Simulation summary

## Mg$_2$PoTe (No. 166)
r2SCAN+rVV10 results
atomic volume: 27.2 Å³ per atom

## PbSe2 (I4/mcm), (001) surface
r2SCAN+rVV10 results
surface energy per unit area: 0.45 J m⁻²